DFT results

| Formula | Space group | Method | Remark | Result | observed |
|---|---|---|---|---|---|
| LaMn2SnBi5 | R3m, no. 160 | r2SCAN+rVV10 | the magnetic order is undecided | highest magnetic moment on any atom 4.10 μ_B; magnetisation μ0M 0.16 T; abs(P(EF)) 18 %; energy gain of the FM state over the most stable alternative spin configuration -45 meV per magnetic atom | - |
| V5Fe10Ga4Si | I4/m | DFT (r2SCAN) | - | highest magnetic moment on any atom 2.10 μ_B; magnetisation μ0M 0.00 T; abs(P(EF)) 0.00 % | - |
| KMn2S2 | I4/mmm, no. 139 | r2SCAN+rVV10 | - | highest magnetic moment on any atom 3.53 μ_B; magnetisation μ0M 0.00 T; energy gain of the FM state over the most stable alternative spin configuration -250 meV per magnetic atom | - |
| Co2In2ZrTeO10 | P21, no. 4 | r2SCAN+U+rVV10 | - | highest magnetic moment on any atom 2.59 μ_B; magnetisation μ0M 0.00 T; energy gain of the FM state over the most stable alternative spin configuration -7.6 meV per magnetic atom | - |
| FeSe | P4/nmm | DFT (r2SCAN) | - | highest magnetic moment on any atom 3.07 μ_B; magnetisation μ0M 0.00 T; energy gain of the FM state over the most stable alternative spin configuration -336 meV per magnetic atom | - |
| Rb3Ba5Ni4Ir4O24 | P-6m2, no. 187 | DFT (r2SCAN) | the magnetic order is undecided | highest magnetic moment on any atom 1.76 μ_B; magnetisation μ0M 0.00 T; abs(P(EF)) 0.00 %; energy gain of the FM state over the most stable alternative spin configuration -1 meV per magnetic atom | - |
| InRuO4 | P21/c, no. 14 | DFT (r2SCAN) | - | highest magnetic moment on any atom 1.39 μ_B; magnetisation μ0M 0.00 T; energy gain of the FM state over the most stable alternative spin configuration -131 meV per magnetic atom | - |
| RaFe2O3(OH)2·9H2O | P-1, no. 2 | r2SCAN+U+rVV10 | - | highest magnetic moment on any atom 3.70 μ_B; magnetisation μ0M 0.00 T; energy gain of the FM state over the most stable alternative spin configuration -232 meV per magnetic atom | - |
| Cr2SiO4 | I-42m, no. 121 | r2SCAN+U | - | highest magnetic moment on any atom 3.01 μ_B; magnetisation μ0M 0.00 T; energy gain of the FM state over the most stable alternative spin configuration -126 meV per magnetic atom | - |
| CrF3 | P21/c, no. 14 | r2SCAN+U | - | highest magnetic moment on any atom 2.39 μ_B; magnetisation μ0M 0.00 T; energy gain of the FM state over the most stable alternative spin configuration -10 meV per magnetic atom | CrF3 (rhombohedral VF3 type, R-3c): ordered moment = 3 μB (for Cr, neutron diffraction) |
| Ni6MoO8 | Fm-3m, no. 225 | r2SCAN+U | - | highest magnetic moment on any atom 1.67 μ_B; magnetisation μ0M 0.16 T; energy gain of the FM state over the most stable alternative spin configuration -86 meV per magnetic atom | - |
| Ti2VRu6SnGe2 | I4/mmm, no. 139 | DFT-PBEsol | the magnetic order is undecided | highest magnetic moment on any atom 0.98 μ_B; magnetisation μ0M 0.00 T; abs(P(EF)) 0.00 %; energy gain of the FM state over the most stable alternative spin configuration -1 meV per magnetic atom | - |
| Ba2CaMnSe4 | P21/m, no. 11 | DFT (r2SCAN) | - | highest magnetic moment on any atom 4.17 μ_B; magnetisation μ0M 0.00 T; energy gain of the FM state over the most stable alternative spin configuration -43 meV per magnetic atom | - |
| InTiF6 | P-1 | r2SCAN+U | the magnetic order is undecided | highest magnetic moment on any atom 0.72 μ_B; magnetisation μ0M 0.10 T; energy gain of the FM state over the most stable alternative spin configuration 0.0 meV per magnetic atom | - |
| TbFeC | P42/mmc | DFT (r2SCAN) | 4f moments left out | highest magnetic moment on any atom 2.02 μ_B; magnetisation μ0M 0.00 T; abs(P(EF)) 0.00 %; energy gain of the FM state over the most stable alternative spin configuration -189.4 meV per magnetic atom | - |
| YSnVS5 | P21/m | r2SCAN+rVV10 | - | highest magnetic moment on any atom 1.87 μ_B; magnetisation μ0M 0.00 T; energy gain of the FM state over the most stable alternative spin configuration -6 meV per magnetic atom | - |
| Mo2Mn2C | Fd-3m, no. 227 | DFT (r2SCAN) | - | highest magnetic moment on any atom 3.36 μ_B; magnetisation μ0M 0.42 T; abs(P(EF)) 5 % | - |
| NaSrNbVO6 | I4122, no. 98 | DFT (r2SCAN) | - | highest magnetic moment on any atom 0.95 μ_B; magnetisation μ0M 0.10 T; abs(P(EF)) 100 %; energy gain of the FM state over the most stable alternative spin configuration 5 meV per magnetic atom | - |
| Ti5Ge | P21/m | DFT (r2SCAN) | the magnetic order is undecided | highest magnetic moment on any atom 0.67 μ_B; magnetisation μ0M 0.00 T; abs(P(EF)) 0.00 % | - |
| LaNiMn2N3 | Cmcm | DFT (r2SCAN) | - | highest magnetic moment on any atom 3.14 μ_B; magnetisation μ0M 0.00 T; abs(P(EF)) 0.00 %; energy gain of the FM state over the most stable alternative spin configuration -113 meV per magnetic atom | - |
| Mn4AlB5O12Te | I-4 | r2SCAN+U | - | highest magnetic moment on any atom 4.10 μ_B; magnetisation μ0M 0.00 T; energy gain of the FM state over the most stable alternative spin configuration -19.4 meV per magnetic atom | - |
| VCo3Be2 | Cmmm | DFT (r2SCAN) | - | highest magnetic moment on any atom 0.68 μ_B; magnetisation μ0M 0.00 T; abs(P(EF)) 0.00 %; energy gain of the FM state over the most stable alternative spin configuration -18 meV per magnetic atom | - |
| ScMoO4 | Pbcn, no. 60 | r2SCAN+U | - | highest magnetic moment on any atom 0.55 μ_B; magnetisation μ0M 0.00 T; energy gain of the FM state over the most stable alternative spin configuration -1 meV per magnetic atom | - |
| Cr5O9 | C2/c, no. 15 | r2SCAN+U | - | highest magnetic moment on any atom 2.28 μ_B; magnetisation μ0M 1.03 T; abs(P(EF)) 100 %; energy gain of the FM state over the most stable alternative spin configuration 23 meV per magnetic atom | - |
| KSr2RuTc2O9 | I4/mmm, no. 139 | hybrid DFT (HSE06) | - | highest magnetic moment on any atom 1.56 μ_B; magnetisation μ0M 0.00 T | - |
| Ni3SnO5 | P3 | r2SCAN+U+rVV10 | - | highest magnetic moment on any atom 1.69 μ_B; magnetisation μ0M 0.00 T; energy gain of the FM state over the most stable alternative spin configuration -64 meV per magnetic atom | - |
| Ti3CrGe8 | C222, no. 21 | DFT-PBEsol | the magnetic order is undecided | highest magnetic moment on any atom 1.17 μ_B; magnetisation μ0M 0.07 T; abs(P(EF)) 37 %; energy gain of the FM state over the most stable alternative spin configuration 2 meV per magnetic atom | - |
| Rb7Mn2I11 | C2/c | r2SCAN+U | the magnetic order is undecided | highest magnetic moment on any atom 4.67 μ_B; magnetisation μ0M 0.00 T; energy gain of the FM state over the most stable alternative spin configuration 0.0 meV per magnetic atom | - |
| V2SiSe5 | P-1 | r2SCAN+rVV10 | - | highest magnetic moment on any atom 1.91 μ_B; magnetisation μ0M 0.27 T; abs(P(EF)) 100 %; energy gain of the FM state over the most stable alternative spin configuration 14 meV per magnetic atom | - |
| BaMn3S4 | R-3m, no. 166 | DFT (r2SCAN) | - | highest magnetic moment on any atom 4.39 μ_B; magnetisation μ0M 0.00 T; energy gain of the FM state over the most stable alternative spin configuration -62 meV per magnetic atom | - |
| Ti2OSe2 | P21/m, no. 11 | r2SCAN+rVV10 | - | highest magnetic moment on any atom 0.41 μ_B; magnetisation μ0M 0.00 T; abs(P(EF)) 3 %; energy gain of the FM state over the most stable alternative spin configuration -12 meV per magnetic atom | - |
| Ni2Sb2Se5 | P63/mmc, no. 194 | r2SCAN+rVV10 | - | highest magnetic moment on any atom 1.22 μ_B; magnetisation μ0M 0.00 T; energy gain of the FM state over the most stable alternative spin configuration -166 meV per magnetic atom | - |